Calculated properties

crystal  space group  theory  remark  net spin moment [μB per atom]
rhombohedral MnTi2GeO6  R-3, #148  r2SCAN+U  -  0.00
triclinic Rh3F4  P-1, #2  r2SCAN  the magnetic order is undecided  0.05
monoclinic MoTeSe  Cm, #8  r2SCAN+rVV10  -  0.00
tetragonal BPO4  P42/m, #84  r2SCAN+rVV10  -  0.00
tetragonal MgV2O4  I41/a, #88  r2SCAN+U  -  0.00
trigonal Ba5P2F4  P3m1, #156  r2SCAN  -  0.00
hexagonal SrNi2H6  P6/mmm, #191  r2SCAN  -  0.00
PdAs2  Pa-3  r2SCAN  -  0.00
triclinic Ru3P4  P-1, #2  r2SCAN+rVV10  -  0.00
cubic ordered Ba1.5Sr0.5MgIrO6  Pn-3m, #224  r2SCAN  the magnetic order is undecided  0.00
YNiTiS5  R3  r2SCAN+rVV10  the magnetic order is undecided  0.02
monoclinic K3Mn5Al2Ge2O18  P21, #4  r2SCAN+rVV10  -  0.00
monoclinic InTa2N2  P21/c, #14  r2SCAN  -  0.00
orthorhombic Fe6Ga2B  Pnnm, #58  revTPSS  -  1.31
orthorhombic LaIn3O6  P212121, #19  r2SCAN  -  0.00
trigonal CoNi3Ge2  P-3m1, #164  r2SCAN  -  0.00